At the r2SCAN meta-GGA level, magnesium boron nitride in P4/mmm, no. 123 (+1.2% uniaxial strain along [001]) shows a strain-induced change in total energy of 1.244 meV per atom and an applied uniaxial stress (σ > 0 for tension) of 3.110 GPa.
According to TM, Ti₂Sn₂PtS₁₀ in P3̄m1, no. 164 has a theoretical electronic band gap of 0.37 eV.
According to PBEsol+D3(BJ), Cs₄HgP₂ in R3̄m, no. 166 has a volume per atom of 39.7 Å^3/atom.
At the DFT-LDA level, NiAs-type titanium monoselenide (-2% biaxial strain in the (11-20) plane) shows a lowest zone-centre optic mode frequency (negative when imaginary) of 186.2 cm^-1.